Simulation summary

PBEsol gives hexagonal wurtzite GaN having Mg on 12.5% of its cation sites and compensating vacancies on 4.17% of its N sites (0 GPa, Ga42Mg6N46 quasirandom supercell, single configuration, one polar domain) (remark: not checked against measurements; the gap is narrow, which makes responses unsure) an elastic modulus C11 of 283 GPa, an elastic modulus C12 of 113 GPa, an elastic modulus C13 of 88 GPa, an elastic modulus C33 of 303 GPa and an elastic modulus C44 of 74 GPa.
r2SCAN+rVV10 predicts that wurtzite-structure Ga0.75Sc0.25N with 8.33% of its cation sites occupied by Lu (0 GPa, Ga32Sc12Lu4N48 quasirandom supercell, single configuration, one polar domain) (remark: not checked against measurements) has an elastic modulus C11 of 278 GPa, an elastic modulus C12 of 143 GPa, an elastic modulus C13 of 123 GPa, an elastic modulus C33 of 227 GPa and an elastic modulus C44 of 77 GPa.
r2SCAN+rVV10 predicts that wurtzite AlN with 25% Mg and 25% Ti on the cation sublattice (0 GPa, Al24Mg12Ti12N48 quasirandom supercell, single configuration, one polar domain) (remark: not checked against measurements) has an elastic modulus C11 of 302 GPa, an elastic modulus C12 of 138 GPa, an elastic modulus C13 of 125 GPa, an elastic modulus C33 of 209 GPa and an elastic modulus C44 of 96 GPa.
PBEsol predicts that polar orthorhombic (Pca21) Hf0.5Zr0.5O2 with Mg on 3.12% of the cation sites and compensating vacancies on 1.56% of the O sites ((111) film, +3% biaxial strain, Zr16Hf15MgO63 SQS cell, single domain, axis 1 = long axis, axis 3 ∥ P (fluorite reference)) (remark: not checked against measurements) has an elastic modulus C11 of 214 GPa, an elastic modulus C22 of 345 GPa, an elastic modulus C33 of 352 GPa, an elastic modulus C23 of 102 GPa, an elastic modulus C13 of 52 GPa and an elastic modulus C12 of 72 GPa.